[PBEsol] stishovite (SiO2), (001) face, film thickness 6.7 Å: electron affinity = 4.42 eV; vs measured: SiO2 (amorphous): electron affinity 0.9 eV (298 K)
[PBE0@PBE] AlGaMgO4 (space group R3m, no. 160): calculated largest eigenvalue gap in the neighborhood of the Fermi level = 5.356 eV, calculated energy of the lowest unoccupied state relative to the highest occupied state = 5.356 eV
[LDA] PtNiSi2 (space group Pmc2_1, no. 26), (010) face, film thickness 5.8 Å (remark: doubtful): electronic DOS in a window of about ±0.2 eV centered on the Fermi energy = 0.618 states/eV per atom
[rev-vdW-DF2] GeGa2Te4 (space group R3m, no. 160), two-dimensional structure, 1-layer: ΔH_f = -0.13 eV atom⁻¹
[PBEsol] tetragonal ZrO2, (100) face, film thickness 9.1 Å: electron affinity = 2.22 eV; vs measured: ZrO2 (phase not stated): electron affinity 2.5 eV
[HSE06@PBE] GeP (space group C2/m), sheet, 2 layers: electron affinity = 3.89 eV
[PET-OMAD-S (machine-learned potential)] ordered In0.4Ga0.6P (space group Imm2, no. 44): ΔH_f = -0.31 eV atom⁻¹
[EAM (force field)] Fe5CoPt2Ni2 (space group Pmm2, no. 25): isotropic shear modulus μ (Hill approximation) = 45.41 GPa, VRH-averaged elastic modulus E = 124.4 GPa
[PBEsol] ordered GeS0.5Se0.5, bismuth substitutional on germanium (next to 2 S and 1 Se) in a sheet, site fraction 1/16 (remark: doubtful): E_vac − E_F = 3.52 eV
[r²SCAN] MgCuO3 (space group R-3, no. 148), (0001) face, film thickness 4.6 Å: calculated band gap E_g = 0.00 eV
[PBEsol] SnGeSi4O12 (space group C2, no. 5) (remark: doubtful: it includes the strain energy of another functional's geometry): ΔH_f = -2.41 eV atom⁻¹
[rev-vdW-DF2] Hf2SnS6 (space group C2/m, no. 12): cell volume per atom = 22.5 Å³ per atom
[PBE] NbMoN2 (space group P3m1, no. 156): elastic stiffness constant C33 = 711.8 GPa, elastic stiffness constant C44 = 226.7 GPa
[PBE+D3(BJ)] SnSSe (space group P3m1, no. 156), neutral sulfur monovacancy (site 1 of 3), 36-atom supercell, referenced to the pure elements: formation energy = 1.70 eV
[r²SCAN] WC-type VC: electronic DOS in a window of about ±0.2 eV centered on the Fermi energy = 0.355 states/eV per atom, avg. Fermi velocity v_F = 3.795 10⁵ m/s, spin polarization near the Fermi level = 5.34 %, max. atomic spin moment m_s = 0.766 Bohr magnetons
[SevenNet-0 (machine-learned potential)] D03 Fe3Ga (space group Fm-3m, no. 225), (110) face, film thickness 8.0 Å: E_surf = 1.48 J/m²
[PET-OMAD-S (machine-learned potential)] Ag3Zn (space group Pm-3m, no. 221), (111) face, film thickness 6.9 Å: E_surf = 0.99 J/m²
[LDA] wurtzite BP (space group P63mc), (10-10) surface, 11.1 Å film (remark: doubtful: it includes the strain energy of another functional's geometry): E_surf = 1.73 J/m²
[PET-OMat-S+D3(BJ) (machine-learned potential)] MgZn4SSe4 (space group R3m): lowest zone-center optical phonon frequency (negative if imaginary) = 33.13 cm^-1
[PET-OMat-S+D3(BJ) (machine-learned potential)] zinc-blende SnC (space group F-43m): highest zone-center phonon frequency of the computed cell = 637.6 cm^-1
[PBE] Ga3Al2NP4 (space group R3m, no. 160), (11-20) face, film thickness 7.5 Å: IP = 5.60 eV
[GFN1-xTB (tight binding)] TaW3Se8 (space group Pmm2, no. 25): electronic DOS in a window of about ±0.4 eV centered on the Fermi energy = 0.288 states/eV per atom, isotropic shear modulus μ (Hill approximation) = 36.10 GPa, VRH-averaged elastic modulus E = 89.21 GPa
[SevenNet-0 (machine-learned potential)] Mg6ZnCd3O10 (space group Pm): bulk modulus B = 149 GPa
[PBE] ordered Si0.875Ge0.125 (space group P-43m, no. 215), neutral germanium-on-silicon antisite defect (next to 1 Ge and 3 Si), Ge-rich environment, 32 atoms per supercell (remark: doubtful: it includes the strain energy of another functional's geometry): formation energy = 0.07 eV